Computed values

rev-vdW-DF2 gives thallium(I) difluorophosphate [P-1] a ΔE<sub>f</sub> of -2.2 eV/atom.
r2SCAN gives TlPbBiF<sub>6</sub> [P-3] a theoretical lowest direct bandgap of 3.79 eV.
PBE gives Sc<sub>2</sub>Be<sub>17</sub> [R-3m] a modulus of rigidity (G) of 128 GPa and an elastic modulus of 279 GPa.
r2SCAN predicts that Ni<sub>2</sub>VO<sub>4</sub>F [I4<sub>1</sub>/amd] (bands: r2scan) has a frontier d-band width W of 1.57 eV, a t<sub>max</sub> (frontier d bands) of 0.185 eV and a spread in frontier d-orbital energies ε<sub>d</sub> of 0.25 eV.
evGW0 from PBE predicts that Pd<sub>3</sub>S<sub>4</sub>Br<sub>2</sub> [C2/m] has a lowest direct quasiparticle bandgap at the evGW₀ level of 1.30 eV.
r2SCAN gives distrontium silicate [Fddd] (no spin) a ρ of 4.20 g/cm³ and an E<sub>coh</sub> of 6.05 eV/atom. Experiment gives Sr2SiO4 (orthorhombic, Pnma) a density of 4.5 g/cm³ (298 K).
r2SCAN+rVV10 predicts that CsNbBr<sub>3</sub> [P-6m2] has a V/N of 31 Å³/atom.
PBE predicts that Na<sub>2</sub>Cd<sub>2</sub>O<sub>3</sub> [I4<sub>1</sub>md] has a ρ of 4.74 g/cm³, an energy above the lowest-energy combination of other phases of -33 meV atom⁻¹ and an E<sub>coh</sub> of 3.03 eV/atom.
r2SCAN gives LuMn<sub>4</sub>Si<sub>2</sub> [P4<sub>2</sub>/mnm] a magnetic moment of 0.0 μB/atom.
r2SCAN+rVV10 predicts that NaGaS<sub>2</sub> [I-42d] has a ρ of 2.92 g/cm³ and an E<sub>coh</sub> of 3.71 eV/atom.
r2SCAN predicts that AgTaS<sub>3</sub> [Pmn2<sub>1</sub>] has a ΔE<sub>f</sub> of -0.8 eV/atom.
PBE gives NdPt [Cmcm] a modulus of rigidity (G) of 29.9 GPa and an elastic modulus of 81 GPa.
r2SCAN predicts that Fe<sub>3</sub>Ir<sub>2</sub> [I4/mmm] has a V/N of 13 Å³/atom.
r2SCAN gives CsKNiP<sub>2</sub> [Cmcm] a theoretical band gap of 0.8 eV.
r2SCAN predicts that TiMn<sub>2</sub>AlC<sub>2</sub> [P6<sub>3</sub>/mmc] has a magnetic moment of 0.0 μB/atom.
HSE06 gives LaCuSe<sub>2</sub> [P2<sub>1</sub>/c] a theoretical lowest direct bandgap of 1.72 eV.
r2SCAN+U predicts that Li3Cr2O5 [P1] has a ρ of 3.98 g/cm³ and an energy above the lowest-energy combination of other phases of 17 meV atom⁻¹.
r2SCAN predicts that KMnGa<sub>2</sub>As [P4/mmm] has a maximum atomic magnetic moment μ<sub>max</sub> of 3.98 μB, a magnetization of 0.00 T, an absolute DOS spin polarization at E<sub>F</sub> of 0.0 % and a min(E<sub>non</sub>-FM) − E<sub>FM</sub> of -327 meV per magnetic atom.
PBE gives Sc<sub>4</sub>Ir<sub>11</sub>B<sub>5</sub> [P4/m] a magnetic moment of 0.0 μB/atom.
r2SCAN predicts that Cd2AuScTe4 [R3m] has a V/N of 35 Å³/atom.
r2SCAN gives Ni<sub>2</sub>AlGeSi<sub>2</sub> [R3m] a V/N of 14 Å³/atom.
HSE06 gives Li3TeS3Br [R3m] a theoretical lowest direct bandgap of 3.10 eV.
r2SCAN+rVV10 gives CsGaCrF<sub>6</sub> [P4<sub>1</sub>] a magnetic moment of 0.4 μB/atom.
PBE predicts that BaYCuSe<sub>3</sub> [Cmcm] has a ρ of 5.56 g/cm³, an energy above the lowest-energy combination of other phases of -57 meV atom⁻¹ and an E<sub>coh</sub> of 4.52 eV/atom.